{"formula": "P63mc AlN(10-10) on Pca21 HfO2(100)", "xc": "r2SCAN+rVV10 with HSE06 band edges", "Ev(film) - Ev(substrate) [eV]": 1.80, "Ec(film) - Ec(substrate) [eV]": 1.41}
{"formula": "hexagonal CdS(10-10)/CuInSe2(101) heterointerface", "xc": "r2SCAN+rVV10 with HSE06 band edges", "remark": "this method missed its lab check", "Ev(film) - Ev(substrate) [eV]": -1.35, "Ec(film) - Ec(substrate) [eV]": 0.10, "measured": "the interface of CdS with CuInSe2: valence band offset 0.79 eV (in size, (001) face, CdS on decapped CuInSe2(001), photoemission), conduction band offset 0.31 eV (in size, (001) face, CdS on decapped CuInSe2(001), photoemission)"}
{"formula": "Pnma ScAlO3(100) on F-43m GaAs(110)", "xc": "r2SCAN+rVV10 with HSE06 band edges", "Ev(film) - Ev(substrate) [eV]": -3.63, "Ec(film) - Ec(substrate) [eV]": 1.60}
{"formula": "AlNbO4(001)/MoO3(100) heterointerface", "xc": "r2SCAN+rVV10 with HSE06 band edges", "Ev(film) - Ev(substrate) [eV]": 1.37, "Ec(film) - Ec(substrate) [eV]": 3.28}
{"formula": "Cmcm InPO4(010) on Fm-3m CaO(100)", "xc": "r2SCAN+rVV10 with HSE06 band edges", "Ev(film) - Ev(substrate) [eV]": -2.98, "Ec(film) - Ec(substrate) [eV]": -3.76}
{"formula": "KTbS2(10-14)/BeO(10-10) heterointerface", "xc": "r2SCAN+rVV10 with HSE06 band edges", "remark": "4f levels left out", "Ev(film) - Ev(substrate) [eV]": 2.57, "Ec(film) - Ec(substrate) [eV]": -3.88}
{"formula": "R3m InSe(0001) on C2/m Al2O3(100)", "xc": "r2SCAN+rVV10 with HSE06 band edges", "Ev(film) - Ev(substrate) [eV]": 2.23, "Ec(film) - Ec(substrate) [eV]": -3.28}
{"formula": "CdSnAs2(100)/ZnSnAs2(100) heterointerface, coincidence cell 3", "xc": "r2SCAN+rVV10", "remark": "not checked against measurements", "Ev(film) - Ev(substrate) [eV]": -0.11, "Ec(film) - Ec(substrate) [eV]": -0.38}
{"formula": "NdRhO3(100)/LuNiSb(110) heterointerface", "xc": "r2SCAN+rVV10 with HSE06 band edges", "remark": "4f levels left out", "Ev(film) - Ev(substrate) [eV]": -1.34, "Ec(film) - Ec(substrate) [eV]": 0.58}
{"formula": "GaSb(100)/CuAlTe2(001) heterointerface, coincidence cell 2", "xc": "r2SCAN+rVV10", "remark": "not checked against measurements", "Ev(film) - Ev(substrate) [eV]": 0.11, "Ec(film) - Ec(substrate) [eV]": -1.16}
{"formula": "cubic CdS(110)/BeTe(110) heterointerface", "xc": "r2SCAN+rVV10", "Ev(film) - Ev(substrate) [eV]": -1.31}
{"formula": "R-3m RbTmO2(10-14) on Ia-3 Gd2O3(110)", "xc": "r2SCAN+rVV10 with HSE06 band edges", "remark": "4f levels left out", "Ev(film) - Ev(substrate) [eV]": 0.00, "Ec(film) - Ec(substrate) [eV]": -0.27}
{"formula": "R-3 CrI3(0001) on P63mc CdS(10-10)", "xc": "r2SCAN+rVV10 with HSE06 band edges", "Ev(film) - Ev(substrate) [eV]": 0.20, "Ec(film) - Ec(substrate) [eV]": -0.51}
{"formula": "CoF2(100)/BeSe(110) heterointerface", "xc": "r2SCAN+rVV10 with HSE06 band edges", "Ev(film) - Ev(substrate) [eV]": -2.57, "Ec(film) - Ec(substrate) [eV]": -0.94}
{"formula": "P-43m Cu3VSe4(110) on R-3m Ba3V2O8(01-12)", "xc": "r2SCAN+rVV10 with HSE06 band edges", "Ev(film) - Ev(substrate) [eV]": 2.45, "Ec(film) - Ec(substrate) [eV]": -1.19}
{"formula": "C2221 BaNb2O6(001) on R-3m LaCuO2(01-12)", "xc": "r2SCAN+rVV10 with HSE06 band edges", "Ev(film) - Ev(substrate) [eV]": -1.32, "Ec(film) - Ec(substrate) [eV]": -0.80}
{"formula": "La2Si2O7(011)/cubic PbTiO3(110) heterointerface", "xc": "r2SCAN+rVV10 with HSE06 band edges", "Ev(film) - Ev(substrate) [eV]": -0.99, "Ec(film) - Ec(substrate) [eV]": 3.25}
{"formula": "AlP(110)/InGaP2(100) [zincblende (110)] heterointerface, coincidence cell 2", "xc": "r2SCAN+rVV10 with dielectric-dependent hybrid r2SCAN band edges", "remark": "not checked against measurements", "Ev(film) - Ev(substrate) [eV]": -0.92, "Ec(film) - Ec(substrate) [eV]": -0.27}
{"formula": "hexagonal CdSe(10-10)/HfS2(0001) heterointerface", "xc": "r2SCAN+rVV10 with HSE06 band edges", "Ev(film) - Ev(substrate) [eV]": 0.66, "Ec(film) - Ec(substrate) [eV]": 0.27}
{"formula": "CuGaS2(110)/AlP(110) heterointerface", "xc": "r2SCAN+rVV10 with HSE06 band edges", "Ev(film) - Ev(substrate) [eV]": 0.28, "Ec(film) - Ec(substrate) [eV]": 0.20}
{"formula": "Sc2Te3(001)/AgInSe2(110) heterointerface", "xc": "r2SCAN+rVV10 with HSE06 band edges", "Ev(film) - Ev(substrate) [eV]": 0.93, "Ec(film) - Ec(substrate) [eV]": 0.38}
{"formula": "GaSe(0001) (P6_3/mmc)/hexagonal ZnS(0001)A [4H polytype] heterointerface", "xc": "r2SCAN+rVV10 with HSE06 band edges", "Ev(film) - Ev(substrate) [eV]": 1.46, "Ec(film) - Ec(substrate) [eV]": -0.19}
{"formula": "I-42m Cu2HgSiTe4(001) on Fd-3m ZnRh2O4(100)", "xc": "r2SCAN+rVV10 with HSE06 band edges", "Ev(film) - Ev(substrate) [eV]": 0.93, "Ec(film) - Ec(substrate) [eV]": -1.31}
{"formula": "Ba3As2O8(0001)/BaHfN2(001) heterointerface", "xc": "r2SCAN+rVV10 with HSE06 band edges", "Ev(film) - Ev(substrate) [eV]": -3.73, "Ec(film) - Ec(substrate) [eV]": 0.40}